Calculations on tetragonal Mo8W (I4/mmm) (+1.2% biaxial strain in the (100) plane) with EAM (force field) yield a lowest zone-centre optic mode frequency (negative when imaginary) of 118.2 cm^-1. With GGA-PBEsol, we obtain for trigonal HSbSrZn (P3m1) a lowest zone-centre optic mode frequency (negative when imaginary) of 110.7 cm^-1, a mean electronic dielectric constant ε_∞ of 11.71 and an orientationally averaged refractive index in the long-wavelength limit of 3.422. With rev-vdW-DF2, we obtain for 1T-PdSe2 (P-3m1) (+2% uniaxial strain along [0001]) a lowest zone-centre optic mode frequency (negative when imaginary) of 123.2 cm^-1. Calculations on monoclinic BaS4SrZr (P2_1/m) with GGA-PBEsol yield a lowest zone-centre optic mode frequency (negative when imaginary) of -68.66 cm^-1, a mean electronic dielectric constant ε_∞ of 5.240 and an orientationally averaged refractive index in the long-wavelength limit of 2.289.